Computed values

Holes in KCu3Te2 (C2/m) was studied in r2SCAN + spin-orbit coupling (remark: The undoped crystal's own electrons and holes change the coefficient by 10 μV/K or more up to 10¹⁸ per cm³ at 900 K, and the second set's often at heavier doping and lower temperature too. Those values hang on the gap, and on giving electrons and holes the same relaxation time. r2SCAN usually makes a gap too narrow. HSE06 gives these bands a gap of 1.28 eV), where its S at carrier concentration 1e+18 cm⁻³ and T = 600 K equals 597 uV/K, its S at carrier concentration 1e+19 cm⁻³ and T = 600 K equals 400 uV/K, its S at carrier concentration 1e+20 cm⁻³ and T = 600 K equals 206 uV/K and its S at carrier concentration 1e+21 cm⁻³ and T = 600 K equals 61 uV/K.

Ba3OTe2 (Pnma, No. 62) (at 300 kelvin) was studied in r2SCAN+rVV10, where its median phonon group velocity (heat-carrying modes, minimum-κ direction) equals 1.3 km/s and its τ_median of heat carriers along the axis of smallest κ equals 16 ps.

GaAsSeS3 (P1, No. 1) (at 300 kelvin) was studied in r2SCAN+rVV10, where its 3rd-order/2nd-order force ratio in percent for thermal displacements with classical statistics equals 17, its % of heat-carrying phonon scattering from 4ph processes equals 13 and its tunnelling contribution as a percentage of thermal conductivity equals 1.

Within HSE06 + spin-orbit coupling, hole transport in Ag3TaTe2Se2 (Cmm2, No. 35) is found to have a S at carrier concentration 1e+18 cm⁻³ and T = 600 K of 511 uV/K, a S at carrier concentration 1e+19 cm⁻³ and T = 600 K of 317 uV/K, a S at carrier concentration 1e+20 cm⁻³ and T = 600 K of 154 uV/K and a S at carrier concentration 1e+21 cm⁻³ and T = 600 K of 81 uV/K.